Computed values

CCSD(T)//ωB97X-D3(BJ) predicts that the ionizing electron–Rh(SiH$_{3}$)(CO)$_{3}$ collision producing Rh(SiH$_{3}$)(CO)$_{2}$ + CO⁺ + 2e in the gas phase (remark: not checked against measurements) has a thermochemical threshold energy at 0 K of 15.28 eV.